Computed values

[HSE06] Sr₃P₂S₈ [R-3c, rhombohedral]: calculated Eg^dir = 3.91 eV, calculated Eg^SOC = 3.89 eV
[r²SCAN] PtLa₂Ge₃ [Fmmm, orthorhombic]: unscreened Drude plasma frequency ħω_p = 2.83 eV, unscreened plasma energy (minimum over polarisation directions) = 2.67 eV, lowest plasmon energy ħω_pl = 13.48 eV, fraction of incident sunlight absorbed by an opaque specimen = 51 %, T_lum (film thickness 10 nm) = 28 %, hyperbolic bandwidth = 0.00 eV